Computed values

Crystal; Symmetry; Theory; Remark; Formation energy [eV per atom]; measured
cubic ordered W₀.₇₅Mo₀.₂₅; Pm3̄n, No. 223; PBE; -; 0.10; -
monoclinic PbTe₃S; Cm, No. 8; optB88-vdW; doubtful: it includes the strain energy of another functional's geometry; -0.10; -
tetragonal WGeSi; I4mm, No. 107; vdW-DF-cx; doubtful: it includes the strain energy of another functional's geometry; -0.12; -
hexagonal NbMo₂ReS₈; P6̄m2, No. 187; PET-OMat-S (machine-learned potential); doubtful: it includes the strain energy of another functional's geometry; -0.74; -
monoclinic Sm₂MnRhO₆; P2₁/c, No. 14; PBE+U; -; -2.76; -
GdMn4Si2; Pnnm; PBE+U; -; -0.43; -
cubic Nb₄CN₃; Pm3̄m, No. 221; PBE; -; -0.91; -
monoclinic ordered Ga₀.₅Al₀.₅As; Cm, No. 8; LDA; -; -0.39; -
tetragonal KLaHf₂O₆; P4/mmm, No. 123; LDA; -; -3.70; -
tetragonal ordered Ba₀.₅Sr₀.₅Hf₀.₅Zr₀.₅O₃; P4/nmm, No. 129; PBE; doubtful: it includes the strain energy of another functional's geometry; -3.32; -
tetragonal La₂Pd₃IrPb₄; P4mm, No. 99; PET-MAD-S 1.6 (machine-learned potential); -; -0.52; -
rhombohedral Hf₃Zr₂CN₄; R3m, No. 160; PBE; doubtful: it includes the strain energy of another functional's geometry; -1.73; -
Hg2SSe; P4/nmm; PBEsol; doubtful; -0.07; -
Sn3S4Se2; P-3m1; r2SCAN; doubtful: it includes the strain energy of another functional's geometry; -0.45; -
rhombohedral ordered Ba₂NCl₀.₂Br₀.₈; R3̄m, No. 166; AM05; doubtful: it includes the strain energy of another functional's geometry; -1.50; -
monoclinic Re₃SSe₄Te; Cm, No. 8; PBE+D3(BJ); -; -0.16; -
tetragonal BaMgAs; I4/mmm, No. 139; PBEsol; doubtful: it includes the strain energy of another functional's geometry; -0.37; -
Sc4In3YN8; Pm; r2SCAN; -; -1.31; -
monoclinic HfZr₂TaSe₈; C2/m, No. 12; r2SCAN+D3(BJ); -; -1.38; -
hexagonal MoAsI; P6̄m2, No. 187; r2SCAN; doubtful: it includes the strain energy of another functional's geometry; 0.21; -
rhombohedral La₂Au₄AgSn; R3̄m, No. 166; PBE; -; -0.66; -
NaCl-type GaP; -; PET-OMat-S (machine-learned potential); -; -0.01; GaP (cubic, F-43m): formation enthalpy = -102 kJ/mol
anatase-type SnO₂; -; PBEsol; -; -1.70; SnO2 (tetragonal, P42/mnm): formation enthalpy = -2.006 eV/atom (298 K)
hexagonal Zn₃S₂Se; P6₃mc, No. 186; r2SCAN; -; -0.92; -